## F-bearing a-Al$_2$O$_3$ + 7.2 HF(ads)/nm² in a rearranged geometry, in-plane supercell area: 1.11 nm2
r2SCAN+rVV10 results
remark: a rebuilt layer, which a real surface needn't reach; from a provisional projection; one patch of a glass that a learned potential made
average ICOHP of the F-Al bonds for added F coordinated to 2 Al: -4.96 eV
mean F-Al bond order (ICOBI) for added F bonded to 2 Al: 0.36